Calculated properties

the study of adsorption in HSE06+D4 (starting from r2SCAN+rVV10's structures) gives the (001) surface of CuGeAsTe [P2/m] a ΔE_ads(COOH) at the HSE06-D4 level of -1.32 eV, a ΔE_ads(HCOO) at the HSE06-D4 level of -0.69 eV and an E_ads(COOH) − E_ads(HCOO) (HSE06+D4) of -0.63 eV.